First-principles data

When Na₂Se₃Zr in C2/m, no. 12 is calculated with SOGGA, the calculated maximum gap around the Fermi energy is 1.233 eV and the calculated occupied-unoccupied gap is 1.233 eV.

We ran optB88-vdW on an Ag dopant on a Pd site in CuHfPd in P4/nmm, no. 129 (1-in-8 replacement) and found that its density of states within about 0.4 eV of the Fermi energy is 0.337 states/eV per atom.

We ran HSE on the (100) surface of Zr3Ta2C5 in C2/m (14.0 Å film) and found that its density of states within about 0.2 eV of the Fermi energy is 0.282 states/eV per atom.

We ran PET-MAD-S 1.6 (machine-learned potential) on the neutral In vacancy (site 6 of 6) in Ga₂In₉Sn in Pmmm, no. 47 (24-atom cell, chemical potentials of the pure elements) (remark: doubtful: it relaxed to a cell whose proportions differ from the given one's by over 8%) and found that its ΔE_f is 0.09 eV.

When a Pb dopant on an As site in AsLaORh in P4/nmm, no. 129 (1-in-8 replacement) is calculated with r²SCAN, the a is 4.126 Å, the c is 8.700 Å, the average distance from the impurity site to the 4 nearest atoms is 2.680 Å and the per-atom volume change ΔV/V_0 is 1.551 %.

When the neutral Al vacancy (site 1 of 3) in Al₃InN₃P in Pm, no. 6 (32-atom cell, chemical potentials of the pure elements) is calculated with r²SCAN, the ΔE_f is 6.37 eV.

We ran r²SCAN+D3(BJ) on Cu₅PdZn₆ in Cmmm, no. 65 and found that its density of states within about 0.4 eV of the Fermi energy is 0.270 states/eV per atom.

When the (110) surface plane of Ir₂TaZr in P4/mmm, no. 123 (d_slab = 8.4 Å) is calculated with r²SCAN, the electron work function is 4.18 eV.

When AlMg₄Pd in I422, no. 97 is calculated with EAM (force field), the V/N is 20.6 Å³ per atom.

We ran GGA-PBEsol on neutral interstitial Be in As₃Be₄Rb in P4/mmm, no. 123 (64-atom cell, chemical potentials of the pure elements) (remark: doubtful) and found that its ΔE_f is 2.83 eV.

We ran MACE-MPA-0 (machine-learned potential) on Hg₂Mg₃SSe₂Te₂ in Pm, no. 6 and found that its shear sound speed (polycrystalline) is 1.719 km/s and its Debye temperature from elastic constants is 183.1 K.

When Fe₄S₃Sb₄Se in P1, no. 1 is calculated with GGA-PBEsol, the heat of formation is -0.47 eV per atom.